the gas-phase dissociative ionization e⁻ + MoCl3(NEt2) → MoCl2(NEt2)⁺ (rearranged) + Cl + 2 e⁻ / PBE0-D3(BJ)//ωB97X-D3(BJ) (remark: not checked against measurements) / thermochemical onset at 0 K 10.91 eV